Calculated properties

Within DFT (r2SCAN), Rh₂Ge₃O₁₀ (space group C2/m) is found to have a highest magnetic moment on any atom of 0.34 μ_B, a μ0M of 0.00 T and a ferromagnetic stabilization energy relative to the lowest competing magnetic order of -16 meV per magnetic atom.